Calculated properties

| Formula | Space group | Functional | Electronic DOS in a window of about ±0.2 eV centered on the Fermi energy [states/eV per atom] |
|---|---|---|---|
| ordered Cu2Sb0.5As0.5 | P4mm, No. 99 | optB88-vdW | 0.348 |